DFT results

We ran DFT-HSE06 on CdMg₄S₂Se₃ (space group #44) and found that its calculated energy band gap is 3.04 eV.

We ran DFT-r2SCAN on Zr2C (space group P-3m1) (on the lattice of Nb2C) (remark: without LO-TO splitting) and found that its highest phonon wavenumber at q = 0 (without LO–TO splitting) is 623 cm-1.

We ran PET-OMat-S (machine-learned potential) on TaVAu10 (space group Imm2) (remark: not the ground state) and found that its cell volume per atom is 17.5 Å³ per atom.

We ran rev-vdW-DF2 on LaPtTe (space group #187) and found that its electronic density of states near the Fermi level (within about 0.2 eV) is 0.753 states/eV per atom, its mean Fermi speed is 3.684 10⁵ m/s, its shear modulus (VRH average) is 34.52 GPa, its modulus of elasticity (Hill average) is 91.60 GPa, its elastic stiffness c11 is 154.3 GPa and its elastic stiffness c12 is 99.09 GPa.